formula; system; method; remark; C 1s core-electron binding energy (CEBE) from the adsorbate-free substrate's vacuum level on a scale anchored to one measured line [eV]
α-cristobalite SiO2(101) with 4.9 single silanols per nm²; "C atom (in C6H14O3V; bonded to 3 H and C; one of 4 alike) of the adsorbed product of the step O-H* + VO(OiPr)3 → O-VO(OiPr)2* + iPrOH, coverage 0.61 per nm²"; HSE06 ΔSCF on r2SCAN+rVV10 geometries; "its lab check passed, but had no case like this; the product may have lower forms"; 290.54